Simulation summary

non-crystalline InGaZnO₄ formed by cooling at 270 kelvin per picosecond, O atom (neighbours In at 2.05 Å (which has 5 O), In at 2.08 Å (5 O), Zn at 2.14 Å (5 O)), quenched structure 4, no defects, broadening of 1 eV, energy axis shifted so the ZnO peak matches experiment; LAK with a full core hole on r²SCAN geometries (remark: such values missed their lab check; a learned potential made the glass); onset of the O K-edge absorption (where the cross-section reaches 0.25 Mb) 530.57 eV; centroid of the O K-edge absorption (over 528 to 548 eV) 537.95 eV; peak energy of the O K-edge absorption (1st of 3 peaks) 532.8 eV; peak energy of the O K-edge absorption (2nd of 3 peaks) 536.1 eV; peak energy of the O K-edge absorption (3rd of 3 peaks) 538.1 eV